According to rev-vdW-DF2, the reaction CCN* → CN* + C* on Ru(10-15) (remark: not checked against measurements) has a reaction energy with each species adsorbed separately of -0.79 eV. At the rev-vdW-DF2//r²SCAN+rVV10 level, the reaction OH* + iPrOH → OiPr* + H2O (iPrOH = isopropanol) on amorphous HfO$_2$ with 6.7 OH/nm² (1.19 nm² cell) (remark: not checked against measurements; one patch of a glass that a learned potential made) shows a reaction energy with the products still adsorbed, referenced to the separated reactants of -0.91 eV, an E(separated products) − E(separated reactants) of -0.04 eV and an energy cost of desorbing the volatile by-product of 0.87 eV. According to r²SCAN+rVV10, the reaction [C2H3O2]* + MoO2Cl2 → Cl* + [C2H3O2]MoO2Cl* at a full inhibitor layer of acetic acid (bound by AcOH + OH* → C2H3O2* + H2O; 5.7 per nm²) on wurtzite CoO(0001) with 5.7 bridging OH per nm² (a model of cobalt's native oxide) (1.40 nm² cell) (remark: not checked against measurements; in the adsorbed product the ligand only bridges to the surface) has a reaction energy with the products still adsorbed, referenced to the separated reactants of -0.98 eV. At the r²SCAN+rVV10//rev-vdW-DF2 level, the decomposition SiCl$_2$F* → SiCl$_2$* + F* over Si-terminated IrSi(011), indexed with b < a < c (remark: not checked against measurements) shows a reaction energy with each species adsorbed separately of -0.57 eV.